When Y3IrO6 (R-3) is calculated with r²SCAN, the effective hole mass parallel to the ab plane is 7.8 m_e and the mh* along c is 10 m_e.
We ran r²SCAN on Nb2Au (P4/nmm) and found that its interband ε2 at 3 eV is 20 and its interband ε2 at 5 eV is 13.